- aqueous cleavage of the B-N bond of B(NH2)(OH)-NHB(NH2)2 (a cluster model of boron nitride) by HF2⁻, 3 further explicit waters, etchant at 1 mol/L, associative path: ωB97M-V/SMD//B3LYP-D4 (remark: this method missed its lab check) TS4 Gibbs energy ΔG referenced to the separate reactants at 25 °C (B–N bond rupture) 31.1 kJ mol⁻¹, Gibbs energy ΔG of the post-reactive complex relative to the reactants at infinite separation (25 °C) -31.3 kJ mol⁻¹
- scission of the Si-N bond of Si(NH2)3-NHSi(NH2)3 (a Si3N4 model cluster) by OH⁻ in aqueous solution, 3 further explicit waters, etchant at 1 mol/L, associative path: r²SCAN-D4/SMD//B3LYP-D4 (remark: this method missed its lab check) Gibbs energy of the fourth transition state relative to the separated reactants (Si-N breaks and 2 H transfers, 25 °C) 51.5 kJ/mol, Gibbs energy ΔG of the post-reactive complex relative to the reactants at infinite separation (25 °C) -27.8 kJ mol⁻¹
- aqueous cleavage of the Si-N bond of Si(NH2)2F-NHSiH3 (a cluster model of silicon nitride) by water (helped by acetic acid), 3 further explicit waters, etchant at 1 mol/L, associative path: LC-ωPBE-D3(BJ)/SMD//B3LYP-D4 (remark: this method missed its lab check) TS4 Gibbs energy ΔG referenced to the separate reactants at 25 °C (Si–N bond rupture) -11.0 kJ mol⁻¹, Gibbs energy ΔG of the post-reactive complex relative to the reactants at infinite separation (25 °C) -83.8 kJ mol⁻¹
- F⁻-induced Ge–O bond scission in the GeO2 model cluster GeF3-OGe(OH)3 in water, 3 further explicit waters, etchant at 1 mol/L, associative path: LC-ωPBE-D3(BJ)/SMD//B3LYP-D4 (remark: this method missed its lab check) TS4 Gibbs energy ΔG referenced to the separate reactants at 25 °C (Ge–O bond rupture) -40.8 kJ mol⁻¹, Gibbs energy ΔG of the post-reactive complex relative to the reactants at infinite separation (25 °C) -69.3 kJ mol⁻¹
- aqueous cleavage of the Sn-O bond of Sn(OH)3-OGa(OH)2(H2O) (a cluster model of an oxide of In, Ga, Zn or Sn, such as IGZO or ITO) by H3PO4, 3 further explicit waters, etchant at 1 mol/L, a path on which the metal first binds the new group: ωB97M-V/SMD//B3LYP-D4 (remark: this method missed its lab check; in ωB97M-V/SMD it lies below a neighboring minimum, so is no barrier from that side; includes the metal's uptake of water; the metal may hold too few waters; forms with a further bridge, which can be much lower, were left out) TS4 Gibbs energy ΔG referenced to the separate reactants at 25 °C (Sn–O bond rupture) -37.2 kJ mol⁻¹
- breaking of the Ge-O bond in a cluster model of GeO2, Ge(OH)F2-OGe(OH)3, on reaction with H3PO4 in the aqueous phase, 3 further explicit waters, etchant at 1 mol/L, associative path: ωB97M-V/SMD//B3LYP-D4 (remark: this method missed its lab check; in ωB97M-V/SMD it lies below a neighboring minimum, so is no barrier from that side) G(TS4) − G(separated reactants) at 25 °C (TS4 involving 2 H transfers) -2.9 kJ mol⁻¹
- the aqueous cleavage of the Si-N bond of Si(NH2)(OH)2-N(SiH3)2 (a cluster model of silicon nitride) by water (helped by H3PO4), 3 further explicit waters, etchant at 1 mol/L, associative path: r²SCAN-D4/SMD//B3LYP-D4 (remark: this method missed its lab check) TS4 Gibbs energy ΔG referenced to the separate reactants at 25 °C (Si–N bond rupture) -9.0 kJ mol⁻¹, Gibbs energy ΔG of the post-reactive complex relative to the reactants at infinite separation (25 °C) -44.1 kJ mol⁻¹
- the aqueous cleavage of the Si-N bond of Si(NH2)3-N(SiH3)2 (a cluster model of silicon nitride) by water (helped by H3PO4), 3 further explicit waters, etchant at 1 mol/L, associative path: LC-ωPBE-D3(BJ)/SMD//B3LYP-D4 (remark: this method missed its lab check) Gibbs energy of the fourth transition state relative to the separated reactants (Si-O forms and H transfer, 25 °C) -18.2 kJ/mol, Gibbs free energy of the fourth intermediate (adduct) relative to the separated reactants at 25 °C -92.7 kJ mol⁻¹, Gibbs energy of the hydrogen-transfer transition state TS5 referenced to infinitely separated reactants at 25 °C -58.4 kJ mol⁻¹, Gibbs free energy of the fifth intermediate (adduct) relative to the separated reactants at 25 °C -63.6 kJ mol⁻¹, TS6 Gibbs energy vs. free reactants (Si-N bond rupture, 25 °C) -29.8 kJ mol⁻¹, Gibbs energy ΔG of the post-reactive complex relative to the reactants at infinite separation (25 °C) -93.8 kJ mol⁻¹
- aqueous cleavage of the Si-N bond of Si(NH2)2F-NHSiH3 (a cluster model of silicon nitride) by acetic acid, 3 further explicit waters, etchant at 1 mol/L, associative path: r²SCAN-D4/SMD//B3LYP-D4 (remark: this method missed its lab check) free energy ΔG at 25 °C of transition state 4 (formation of the Si-O bond) relative to the free reactants -20.1 kJ mol⁻¹, Gibbs free energy of the fourth intermediate (adduct) relative to the separated reactants at 25 °C -49.4 kJ mol⁻¹, Gibbs free energy of the fifth intermediate (adduct) relative to the separated reactants at 25 °C -18.9 kJ mol⁻¹, Gibbs energy of the sixth transition state relative to the separated reactants (H transfer, 25 °C) -18.1 kJ/mol, relative free energy ΔG of the adduct intermediate Int6 at 25 °C with the separated reactants taken as zero -17.6 kJ mol⁻¹, Gibbs energy of the seventh transition state relative to the separated reactants (Si-N breaks, 25 °C) -1.8 kJ/mol
- HF2⁻-mediated Si–Ge bond scission in the SiGe model cluster SiH2F-GeH3 in water, 3 further explicit waters, etchant at 1 mol/L, associative path: ωB97M-V/SMD//B3LYP-D4 (remark: this method missed its lab check; in ωB97M-V/SMD it lies below a neighboring minimum, so is no barrier from that side) G(TS4) − G(separated reactants) at 25 °C (TS4 involving 2 H transfers) 18.2 kJ mol⁻¹
- OH⁻-induced Si–O bond breaking in the oxidized-SiGe model compound SiF3-OGe(OH)3 in water, 3 further explicit waters, etchant at 1 mol/L, associative path: PBE0-D3(BJ)/SMD//B3LYP-D4 (remark: this method missed its lab check; the vibrations don't confirm a saddle) TS4 Gibbs energy ΔG referenced to the separate reactants at 25 °C (Si–O bond rupture) -9.5 kJ mol⁻¹
- the aqueous oxidation of the Si-Sn bond of SiF3-SnH3 (a cluster model of SiGeSn) by HO2⁻, 3 further explicit waters, etchant at 1 mol/L, multistep oxidation: r²SCAN-D4/SMD//B3LYP-D4 (remark: this method missed its lab check; in ωB97M-V/SMD it lies below a neighboring minimum, so is no barrier from that side) Gibbs free energy change at 25 °C from the separated reactants to transition state 4 (H-transfer step) -62.5 kJ mol⁻¹
- the aqueous cleavage of the Si-Ge bond of Si(OSiH3)3-GeH3 (a cluster model of SiGe under its native oxide) by F⁻, 3 further explicit waters, etchant at 1 mol/L, associative path: ωB97M-V/SMD//B3LYP-D4 (remark: this method missed its lab check) Gibbs free energy change at 25 °C from the separated reactants to transition state 4 (H-transfer step) 36.0 kJ mol⁻¹, Gibbs energy ΔG of the post-reactive complex relative to the reactants at infinite separation (25 °C) -74.0 kJ mol⁻¹
- reaction SiHF2-SiH3 + HF2⁻ (Si-Si cleavage, aqueous, Si cluster model), 3 further explicit waters, etchant at 1 mol/L, associative path: PBE0-D3(BJ)/SMD//B3LYP-D4 (remark: this method missed its lab check; in ωB97M-V/SMD it lies below a neighboring minimum, so is no barrier from that side) G(TS4) − G(separated reactants) at 25 °C (TS4 involving 2 H transfers) 19.4 kJ mol⁻¹
- cleavage of the Si–N bond of the silicon nitride cluster model Si(NH2)3-NHSiH3 by H2SO4 in aqueous solution, 3 further explicit waters, etchant at 1 mol/L, its parts already together, associative path: LC-ωPBE-D3(BJ)/SMD//B3LYP-D4 (remark: this method missed its lab check) free energy ΔG at 25 °C of transition state 4 (formation of the Si-O bond) relative to the free reactants -79.9 kJ mol⁻¹, Gibbs free energy of the fourth intermediate (adduct) relative to the separated reactants at 25 °C -138.1 kJ mol⁻¹, Gibbs free energy of the fifth intermediate (adduct) relative to the separated reactants at 25 °C -90.4 kJ mol⁻¹, relative free energy ΔG of the adduct intermediate Int6 at 25 °C with the separated reactants taken as zero -101.7 kJ mol⁻¹, Gibbs energy of the seventh transition state relative to the separated reactants (Si-N breaks, 25 °C) -76.0 kJ/mol, Gibbs energy ΔG of the post-reactive complex relative to the reactants at infinite separation (25 °C) -123.8 kJ mol⁻¹
- HF2⁻-mediated Si–Sn bond scission in the SiGeSn model cluster SiH2(OH)-SnH3 in water, 3 further explicit waters, etchant at 1 mol/L, direct path with no adduct: LC-ωPBE-D3(BJ)/SMD//B3LYP-D4 (remark: this method missed its lab check) G(TS4) − G(separated reactants) at 25 °C (TS4 involving 2 H transfers) 27.3 kJ mol⁻¹, Gibbs energy ΔG of the post-reactive complex relative to the reactants at infinite separation (25 °C) -78.5 kJ mol⁻¹